First-principles data

Crystal	Space group	Case	Method	Result
HfSiO4	I41/amd	vacancy of Si next to interstitial H	PBE0	metastable transition level above valence band (-2/-3) 3.04 eV
monoclinic HfO$_2$	P2$_1$/c	Ca atom occupying a Hf lattice site complexed with a C atom occupying an O lattice site	DFT-HSE06	metastable transition level above valence band (+3/+2) 1.86 eV; metastable transition level below conduction band (+3/+2) 3.83 eV; metastable transition level above valence band (-1/-2) 3.77 eV; metastable transition level below conduction band (-1/-2) 1.92 eV; metastable transition level above valence band (-2/-3) 3.73 eV; metastable transition level below conduction band (-2/-3) 1.95 eV